(11-20) KIrS<sub>2</sub> surface [R-3m], 7.4 Å thick layer | r2SCAN | IP 3.7 eV
(11-20) RbCaCl<sub>3</sub> surface [R3c], 15.1 Å thick layer | r2SCAN | IP 7.5 eV
Ba3RhC3N3 [P63/m], (0001) surface, 5.7 Å film | vdW-DF-cx | IP 1.3 eV
(110) FeAlO<sub>4</sub> surface [I4<sub>1</sub>md], 8.7 Å thick layer | r2SCAN (remark: not the ground state) | IP 7.9 eV
(110) β-BaZrF<sub>6</sub> surface, 15.8 Å thick layer | BEEF-vdW | IP 8.6 eV
(110) brannerite UTi<sub>2</sub>O<sub>6</sub> surface, 3.4 Å thick layer | HISS | IP 6.5 eV
(110) CaY<sub>2</sub>Se<sub>4</sub> surface [Imma], 14.5 Å thick layer | WC | IP 5.2 eV
(10-10) Pb<sub>2</sub>CdSTe<sub>2</sub> surface [P-3m1], 11.3 Å thick layer | r2SCAN+rVV10 | IP 4.7 eV
(110) Y<sub>3</sub>CuO<sub>6</sub> surface [P-1], 11.5 Å thick layer | HISS | IP 7.2 eV
Sr2Ru3O8 [C2/m], (110) surface, 10.8 Å film | HSE06 | IP 4.7 eV
(11-20) InAl<sub>2</sub>PSb<sub>2</sub> surface [P3m1], 4.3 Å thick layer | LDA | IP 5.5 eV
InGa<sub>5</sub>Se<sub>2</sub>S<sub>4</sub> [Cm], atomically thin sheet, thickness of 2 layers | HSE06+D3 (remark: doubtful) | IP 6.5 eV
K2AgVS4 [Fddd], (010) surface, 6.4 Å film | HSE06 | IP 5.3 eV
(001) InRhO<sub>3</sub> perovskite surface, 7.9 Å thick layer | r2SCAN | IP 5.2 eV
(110) ScGa<sub>2</sub>N<sub>3</sub> surface [Cmc2<sub>1</sub>], 9.7 Å thick layer | r2SCAN | IP 4.9 eV
(11-20) MgPb<sub>3</sub>SnS<sub>5</sub> surface [R3m], 6.1 Å thick layer | HSE06 | IP 4.7 eV
(010) Ag<sub>2</sub>CrGaF<sub>8</sub> surface [Cmmm], 7.6 Å thick layer | r2SCAN | IP 6.9 eV
In<sub>3</sub>Ga<sub>3</sub>S<sub>2</sub>Te<sub>4</sub> [Cm], atomically thin sheet, thickness of 3 layers | rVV10 | IP 5.3 eV
Bi2PoSe2 [R3m], sheet, 2 layers | HISS (remark: doubtful) | IP 6.5 eV
(010) M'-type GdTaO<sub>4</sub> surface, 10.9 Å thick layer | HSE06 | IP 8.5 eV
(010) GeSi<sub>5</sub> surface [P2<sub>1</sub>/m], H-terminated 7.7 Å slab | HSE03 | IP 5.0 eV
(110) Fr<sub>2</sub>ScAgCl<sub>6</sub> surface [Fm-3m], 7.3 Å thick layer | HSE06 | IP 7.7 eV
SrCaI4 [P2/m], sheet, 1 layer | HSE06+D3 | IP 7.5 eV
RbK3Na2As2 (11-20) [P3m1], 13.3 Å film | HLE16 | IP 2.8 eV